Compound  System  Theory  Remark  Interstitial C energy relative to the most stable C site there [eV]
carbon diffusion along the coincidence-site-lattice interface between iridium (111) and titanium-terminated TiN(111)  commensurate 16:13 interface supercell, rotated 13.9°, TiN strained 0.8%/0.8%  DFT (PBEsol)  the same calculation in r2SCAN missed its lab check; an idealized interface  0.00